First-principles data

V3Mn2Al3 (space group Immm) / r²SCAN / mean V Bader volume: 13.1 Å3 / mean Mn Bader volume: 15.5 Å3 / mean Al Bader volume: 13.9 Å3
VCoNi₂ (space group P4/mmm) / r²SCAN / mean V Bader volume: 9.1 Å3 / mean Co Bader volume: 11.5 Å3 / mean Ni Bader volume: 11.5 Å3
TiFePd14 (space group P4/mmm) / r²SCAN / mean Ti Bader volume: 9.3 Å3 / mean Fe Bader volume: 10.6 Å3 / mean Pd Bader volume: 15.5 Å3
C₈H₄F₃N (space group P2₁/c) / r2SCAN+rVV10 / mean C Bader volume: 9.6 Å3 / mean H Bader volume: 5.9 Å3 / mean N Bader volume: 22.8 Å3 / mean F Bader volume: 15.2 Å3
Ba₂CuF₆ (space group I4/mmm) / r²SCAN / mean Ba Bader volume: 23.0 Å3 / mean Cu Bader volume: 8.4 Å3 / mean F Bader volume: 13.3 Å3
C₁₆H₁₈Cl₂N₂Pd (space group P1̄) / r2SCAN+rVV10 / mean N Bader volume: 11.7 Å3 / mean H Bader volume: 6.3 Å3 / mean Pd Bader volume: 18.8 Å3 / mean C Bader volume: 10.1 Å3 / mean Cl Bader volume: 31.5 Å3
Pu₃HfO₇ (space group Cmcm) / r2SCAN+U / mean Pu Bader volume: 17.2 Å3 / mean Hf Bader volume: 10.2 Å3 / mean O Bader volume: 13.6 Å3
Li₄RaBi₂ (space group R3̄m) / r2SCAN+rVV10 / mean Li Bader volume: 4.4 Å3 / mean Ra Bader volume: 35.9 Å3 / mean Bi Bader volume: 67.1 Å3
MgFeVMo₃O₁₄ (space group P2₁) / r2SCAN+U / mean Mg Bader volume: 4.6 Å3 / mean Fe Bader volume: 7.6 Å3 / mean V Bader volume: 7.8 Å3 / mean Mo Bader volume: 10.9 Å3 / mean O Bader volume: 17.1 Å3
CeYH2Br4 (space group P-6m2) / r2SCAN+rVV10 / mean Ce Bader volume: 18.7 Å3 / mean Y Bader volume: 14.3 Å3 / mean H Bader volume: 7.9 Å3 / mean Br Bader volume: 34.4 Å3
MnHP₂O₇ (space group P2₁/c) / r2SCAN+U / mean Mn Bader volume: 8.0 Å3 / mean H Bader volume: 1.2 Å3 / mean P Bader volume: 2.8 Å3 / mean O Bader volume: 15.5 Å3
Ag₆AuIn₂ (space group C2/m) / r²SCAN / mean Ag Bader volume: 17.9 Å3 / mean Au Bader volume: 21.4 Å3 / mean In Bader volume: 17.8 Å3
Sc₂Fe₁₂P₇ (space group Pm) / r²SCAN / mean Sc Bader volume: 10.2 Å3 / mean Fe Bader volume: 10.5 Å3 / mean P Bader volume: 15.7 Å3
Ti₃Se (space group I4̄) / r²SCAN / mean Ti Bader volume: 14.2 Å3 / mean Se Bader volume: 22.4 Å3
ScFe2RuC (space group P4/mmm) / r²SCAN / mean Sc Bader volume: 10.0 Å3 / mean Fe Bader volume: 12.7 Å3 / mean Ru Bader volume: 17.7 Å3 / mean C Bader volume: 8.9 Å3
Y3Ru2Pd (space group P4/mmm) / r²SCAN / mean Y Bader volume: 14.7 Å3 / mean Ru Bader volume: 25.5 Å3 / mean Pd Bader volume: 25.5 Å3
Ca₂CoGa₃ (space group P6₃/mmc) / r²SCAN / mean Ca Bader volume: 13.9 Å3 / mean Co Bader volume: 18.4 Å3 / mean Ga Bader volume: 22.1 Å3
Ca₂ZnGa₃ (space group Fmmm) / r²SCAN / mean Ca Bader volume: 14.2 Å3 / mean Zn Bader volume: 22.4 Å3 / mean Ga Bader volume: 26.0 Å3
C₁₃H₁₆ClN₅O₃PtS (space group P1̄) / r2SCAN+rVV10 / mean Cl Bader volume: 31.5 Å3
Ag₄In₂Ga₅ (space group Immm) / r²SCAN / mean Ag Bader volume: 19.6 Å3 / mean In Bader volume: 22.3 Å3 / mean Ga Bader volume: 17.9 Å3
CaMn3V4O12 (space group C2/m) / r2SCAN+U / mean Ca Bader volume: 11.2 Å3 / mean Mn Bader volume: 9.1 Å3 / mean V Bader volume: 7.1 Å3 / mean O Bader volume: 11.3 Å3
VRh₆Pd (space group P4/mmm) / r²SCAN / mean V Bader volume: 8.9 Å3 / mean Rh Bader volume: 14.5 Å3 / mean Pd Bader volume: 14.1 Å3
C₁₆H₂₀Cl₂FeMnN₆O₂ (space group P1̄) / r2SCAN+rVV10 / mean Mn Bader volume: 10.5 Å3 / mean Fe Bader volume: 10.4 Å3 / mean C Bader volume: 9.6 Å3 / mean O Bader volume: 17.8 Å3 / mean N Bader volume: 12.8 Å3 / mean H Bader volume: 5.3 Å3
Rb₅NpF₉ (space group Cmc2₁) / r2SCAN+U / mean Rb Bader volume: 25.2 Å3 / mean Np Bader volume: 15.3 Å3 / mean F Bader volume: 16.1 Å3
Rb2Hg(CN)4 (space group Fd-3m) / r2SCAN+rVV10 / mean Rb Bader volume: 28.3 Å3 / mean Hg Bader volume: 25.3 Å3 / mean C Bader volume: 14.9 Å3 / mean N Bader volume: 23.7 Å3
Fe3P (space group I-4) / r²SCAN / mean Fe Bader volume: 10.5 Å3 / mean P Bader volume: 13.8 Å3
Sr₄NiSb₃O₁₂ (space group Im3̄m) / r2SCAN+U / mean Sr Bader volume: 16.7 Å3 / mean Ni Bader volume: 8.8 Å3 / mean Sb Bader volume: 9.2 Å3 / mean O Bader volume: 13.5 Å3
KSb₂F₇ (space group P2₁/c) / r2SCAN+rVV10 / mean K Bader volume: 18.4 Å3 / mean Sb Bader volume: 18.2 Å3 / mean F Bader volume: 14.9 Å3
La₂CuGe₆ (space group Amm2) / r²SCAN / mean La Bader volume: 22.1 Å3 / mean Cu Bader volume: 14.2 Å3 / mean Ge Bader volume: 22.5 Å3
La2U2S9 (space group Pmma) / r²SCAN / mean La Bader volume: 20.1 Å3 / mean U Bader volume: 17.9 Å3 / mean S Bader volume: 22.6 Å3
BaCa2MgCu (space group P4/mmm) / r²SCAN / mean Ba Bader volume: 41.3 Å3 / mean Ca Bader volume: 21.0 Å3 / mean Mg Bader volume: 23.4 Å3 / mean Cu Bader volume: 60.6 Å3
CuZnTe₂ (space group R3m) / r2SCAN+rVV10 / mean Cu Bader volume: 16.6 Å3 / mean Zn Bader volume: 16.5 Å3 / mean Te Bader volume: 35.8 Å3